Computed values

Task: estimate the rigid-ion Morse (force field) result for α-quartz silica [#154].
Answer: ΔE (vs. P6222 phase) -11.91 meV per atom